At the r²SCANh level, Al₂GaSb₃ (P3m1) (P3m1-ordered, unlike-pair fraction 33%) (remark: doubtful: it includes the strain energy of another functional's geometry) shows an E − E(P63mc ordering) of -0.052 meV per atom.
At the PET-MAD-S 1.6 (machine-learned potential) level, AsCa (P6₃/mmc) (NiAs-type starting geometry) shows a ΔH_f of -0.95 eV/atom.
At the HISS+SOC level, F₄W (I4/mmm) (remark: doubtful) shows a calculated E_g (direct) of 2.824 eV.
According to mBEEF, Li₈Sn (I4/mmm) has a volume of 18.0 Å3/atom.
According to r2SCAN, Zr4VB3N2 (R-3m) (remark: doubtful: it includes the strain energy of another functional's geometry) has a ΔH_f of -1.12 eV/atom.
According to SOGGA, Co₂Ge (Pnma) has a calculated energy band gap of 0.00 eV. In the lab, Co2Ge (hexagonal, P63/mmc) shows a band gap of 0 eV (metallic, no gap).
At the LDA level, NbTlZn₂ (P4/mmm) shows a mean density of states in a window of roughly ±0.2 eV centred on E_F of 0.250 states/eV per atom and a mean Fermi velocity ⟨v_F⟩ of 6.414 10⁵ m/s.
At the rev-vdW-DF2 level, Al₄S₃Se (Cm) shows a ΔH_f of -0.93 eV/atom.